Simulation summary

Compound & Symmetry & System & Functional & Remark & Surface energy [J/m2] \\
\hline
Au2Al & Pnma & (001) surface, 17.7 Å film & hybrid DFT (HSE06) & doubtful: it includes the strain energy of another functional's geometry & 1.3 \\
HfS2 & Fd-3m & (001) surface, 5.1 Å film & PET-MAD-S 1.6 (machine-learned potential) & - & 0.6 \\
Sc$_3$Ru$_2$NiSn$_3$(10$\bar{1}$0) surface & P$\bar{6}$2m & 6.4 Å thin film & PET-OMat-S (machine-learned potential) & - & 1.4 \\
Nb$_6$WPd(100) surface & I4/mmm & 11.4 Å thin film & hybrid DFT (HSE06) & doubtful: it includes the strain energy of another functional's geometry & 2.5 \\